First-principles data

Formula & Space group & System & Method & Remark & Result \\
\hline
BaAgGe3 & I4mm & - & optB88-vdW & - & volume per atom 23.5 Å3/atom \\
arsenopyrite-type IrN2 & - & -2.4% (010) biaxial strain & HSE06 & - & theoretical bandgap energy 1.42 eV \\
LaZn3Al & I4mm & - & r2SCAN & - & ρ_0λ along c 12.85 10⁻¹⁶ Ω m² \\
Sr3S2Se & P-3m1 & - & HSE06 & - & theoretical bandgap energy 3.24 eV \\
VNiGa & I4mm & - & PBEsol & - & E_form -0.30 eV per atom \\
Ni4AuAl3 & P4/mmm & - & r2SCAN & - & intrinsic resistivity at 300 K 7.9 μΩ cm \\
Au2NiIn & I4/mmm & - & r2SCAN & - & density of states within about 0.2 eV of the Fermi energy 0.461 states/eV per atom; ⟨v_F⟩ 8.222 10⁵ m/s \\
Mo4Pt3Cu & Cmm2 & - & OFR2 & doubtful: it includes the strain energy of another functional's geometry & E_form -0.21 eV per atom \\